Computed values

We ran PBE+D3(BJ) on Se in P3121 (+1% biaxial strain in the (0001) plane) and found that its strain normal to the (0001) plane is -0.512 %.
We ran DFT (r2SCAN) on trigonal ZnCd5S3Se3 in No. 156 (under biaxial strain of -1% in the (0001) plane) and found that its strain normal to the (0001) plane is 0.860 %.
We ran DFT (r2SCAN) on trigonal HgCdSe2 in No. 156 (under biaxial strain of +1% in the (0001) plane) and found that its strain normal to the (0001) plane is -0.887 %.
When hexagonal NbTaC2 in No. 187 (under biaxial strain of -0.8% in the (0001) plane) is calculated with DFT (LDA), the strain normal to the (0001) plane is 0.242 %.
When trigonal Cu5Au3Sb8 in No. 164 (under biaxial strain of -2% in the (0001) plane) is calculated with DFT (r2SCAN), the strain normal to the (0001) plane is 2.136 %.
When anti-CdCl2-type Cs2O in No. 166 (under biaxial strain of +1.2% in the (0001) plane) is calculated with DFT (r2SCAN), the strain normal to the (0001) plane is -1.544 %.
We ran DFT (PBE) on rhombohedral YLa3O6 in No. 148 (under biaxial strain of -2% in the (0001) plane) and found that its strain normal to the (0001) plane is 2.456 %.
When trigonal Ge2Sb2Te5 (under biaxial strain of -1% in the (0001) plane) is calculated with rev-vdW-DF2, the strain normal to the (0001) plane is 1.008 %.